Within r2SCAN shifted to the HSE06 gap, Na3As-type Li3P is found to have an ordinary refractive index at 589 nm of 2.70 and a refractive index nc at 589 nm of 2.80.

Within r2SCAN shifted to the HSE06 gap, monoclinic HfO8P2Sn (C2/m) is found to have a refractive index nb at 589 nm of 1.82, a n (λ = 589 nm, E at 12° to a) of 1.86 and a principal refractive index at 589 nm (axis inclined 12° to c) of 1.90.

Within r2SCAN+U shifted to the HSE06 gap, beta-MnO2 is found to have an ordinary refractive index at 589 nm of 3.19 and a refractive index nc at 589 nm of 3.17. When MnO2 (P42/mnm) is measured, the refractive index is 2.4 (pyrolusite, at 589 nm).

orthorhombic Au2PRb4Sb (Amm2) was studied in r2SCAN+rVV10 shifted to the HSE06 gap, where its refractive index at 589 nm for light polarized along a equals 3.43, its refractive index nb at 589 nm equals 2.81 and its refractive index nc at 589 nm equals 3.48.

Within r2SCAN shifted to the HSE06 gap + spin-orbit coupling, monoclinic AtBrMg (C2/m) is found to have a n (λ = 589 nm, E at 17° to a) of 2.13, a principal refractive index at 589 nm (axis inclined 39° to c) of 2.17 and a refractive index nb at 589 nm of 2.21.

Bi25O38 (P1) was studied in r2SCAN shifted to the HSE06 gap, where its index of refraction at 21° to the b-axis for a wavelength of 589 nm equals 2.40, its principal refractive index at 589 nm (axis inclined 45° to c) equals 2.41 and its n (λ = 589 nm, E at 50° to a) equals 2.43.

Within r2SCAN shifted to the HSE06 gap, orthorhombic B2GdK3O6 (Pnnm) is found to have a refractive index at 589 nm for light polarized along a of 1.63, a refractive index nb at 589 nm of 1.67 and a refractive index nc at 589 nm of 1.67.

Within r2SCAN+rVV10 shifted to the HSE06 gap, trigonal Bi2KRbSn2 (P3m1) is found to have an ordinary refractive index at 589 nm of 4.67 and a refractive index nc at 589 nm of 3.02.

Within r2SCAN shifted to the HSE06 gap, Na3PuO4 (Cmmm) is found to have a refractive index at 589 nm for light polarized along a of 1.73, a refractive index nb at 589 nm of 2.00 and a refractive index nc at 589 nm of 1.90.

rhombohedral HfHgSe2 (R3m) was studied in r2SCAN+rVV10 shifted to the HSE06 gap, where its ordinary refractive index at 589 nm equals 4.52 and its refractive index nc at 589 nm equals 3.31.

Ag2Zr3OF12 (R-3m) was studied in r2SCAN shifted to the HSE06 gap, where its ordinary refractive index at 589 nm equals 1.68 and its refractive index nc at 589 nm equals 1.70.

triclinic C6H12O6 (P-1) was studied in r2SCAN+rVV10 shifted to the HSE06 gap, where its index of refraction at 42° to the b-axis for a wavelength of 589 nm equals 1.58, its principal refractive index at 589 nm (axis inclined 23° to c) equals 1.59 and its index of refraction at 49° to the b-axis for a wavelength of 589 nm equals 1.61.

Within r2SCAN+rVV10 shifted to the HSE06 gap, monoclinic Cs3SbS4·H2O (P2_1/c) is found to have a principal refractive index at 589 nm (axis inclined 55° to c) of 1.99, a refractive index nb at 589 nm of 1.99 and a n (λ = 589 nm, E at 18° to a) of 2.01.

trigonal CaSb4Te7 (P-3m1) was studied in r2SCAN+rVV10 shifted to the HSE06 gap, where its ordinary refractive index at 589 nm equals 4.60 and its refractive index nc at 589 nm equals 6.79.

Within r2SCAN+rVV10 shifted to the HSE06 gap, triclinic C15H11Cl2N3O2S (P-1) is found to have an index of refraction at 25° to the b-axis for a wavelength of 589 nm of 1.66, a principal refractive index at 589 nm (axis inclined 15° to c) of 1.92 and a n (λ = 589 nm, E at 25° to a) of 2.05.

monoclinic Cl2F2FeTl2 (C2/m) was studied in r2SCAN+U+rVV10 shifted to the HSE06 gap, where its refractive index n for 589 nm light polarised almost normal to the a–b plane equals 2.02, its refractive index nb at 589 nm equals 2.06 and its n (λ = 589 nm, E at 6° to a) equals 2.07.